crystal & space group & method & heat of formation [eV atom⁻¹] \\
\hline
C16H14O4S2 & P-1 & r2SCAN+rVV10 & -0.22 \\
tetragonal Ca2AgZn7 & P-4m2, tetragonal & r²SCAN & -0.23 \\